Simulation summary

HSE06 gives ZnLaPO (space group P4/nmm) a magnetization M of 0.00 μB per atom.
r2SCAN gives LiV3B8 (space group P6/mmm) a G of 159 GPa and an elastic modulus of 377 GPa.
r2SCAN gives Ta3Hf2LiP6 (space group P6_3/mcm) an atomic volume of 16.6 Å^3/atom.
r2SCAN gives AuAgNa4 (space group P4/mcc) a theoretical density of 4.28 g/cm³, a decomposition energy ΔEd (compound minus competing phases) of 12 meV atom⁻¹, an E_coh per atom of 1.91 eV per atom and a DOS(EF) of 0.33 per eV per atom.
r2SCANh, of the electrons alone, at long wavelengths gives ZnMoN2 (space group P63/mmc) a refractive index anisotropy (Δn) of 0.830 and an optical index n of 3.536.
PBEsol, with HSE06's band energies predicts that AlGa2P3 (space group P3m1) has a hole mobility weighted by the density-of-states effective mass to the power 3/2 of 160 cm²/(V s) and an in-plane hole mobility (ab plane of a tetragonal, trigonal or hexagonal crystal) of 230 cm²/(V s).
r2SCAN gives Pd3CaO6 (space group Cmmm) a magnetization M of 0.00 μB per atom.
r2SCAN with the gap of HSE06, with independent particles predicts that Ta3Nb3V2Ir8Ge8 (space group P-4) has a thin-film extinction coefficient (k) at λ = 365 nm of 2.46 and a film n at 365 nm of 4.06.
r2SCAN predicts that GaNi2 (space group Pnma) has a magnetization M of 0.00 μB per atom.
r2SCAN gives the (001) surface of MgCd2ZnO4 (space group Imma) a surface energy σ of 0.79 J/m^2.
HSE06 gives YCuZnAsP (space group P3m1) a calculated min. direct gap of 1.33 eV.
r2SCAN predicts that AlGaBe6Ag2O10 (space group P-3m1) has an atomic volume of 8.6 Å^3/atom.